barium ozonide (BaO6) [C2/c] by GGA-PBEsol → N(E) within ~0.4 eV of E_F 0.728 states/eV per atom
RhPtAl2 [Fm-3m] by r2SCAN meta-GGA → atomic volume 13.8 Å³ per atom